Simulation summary

crystal	space group	case	method	result
Ca6 Co4 O15 Y2	C2	-	r2SCAN	largest single-site spin moment (m_max) 2.950 μ_B
As1 O8 P1 V2	I4̄	using the Al₂AsPO₈ cell parameters	PBEsol+U	largest single-site spin moment (m_max) 1.880 μ_B
ordered TiCl₁.₅I₁.₅	Pm	+2.25% uniaxial strain parallel to [010]	r2SCAN+rVV10	largest single-site spin moment (m_max) 0.033 μ_B
B6 Fe4 O15	R3	-	r2SCAN	largest single-site spin moment (m_max) 4.180 μ_B
Mn1 O3 Zr1	R3̄	-	r2SCAN	largest single-site spin moment (m_max) 4.500 μ_B
Cd1 Mn2 O5 Si1	P4/nmm	-	PBE+U	largest single-site spin moment (m_max) 4.640 μ_B
HfNbTiO6	Imm2	-	optB88-vdW+U	largest single-site spin moment (m_max) 0.932 μ_B
Bi2 I2 Mn1 P2	R3̄m	(0001) plane strained biaxially by -0.5%	LDA	largest single-site spin moment (m_max) 3.967 μ_B; E_strain 0.369 meV per atom; mean in-plane stress σ∥ (positive = tensile) -0.443 GPa
Mn1 O6 Sr2 Ti1	Fm3̄m	+5.4% [001]/[110] shear strain	mBJ	largest single-site spin moment (m_max) 2.588 μ_B
Cd1 Mn2 O4	I4₁/a	using the MgMn₂O₄ cell parameters	r2SCAN	largest single-site spin moment (m_max) 3.696 μ_B
L10 NiAu	-	magnetic moments reversed on every other (110) plane	PBE	largest single-site spin moment (m_max) 0.000 μ_B; energy with respect to the ferromagnetically initialized state 0.57 meV per Ni atom
Ba1 Cu1 F6 V1	P3̄1c	-	PBE+U	largest single-site spin moment (m_max) 1.980 μ_B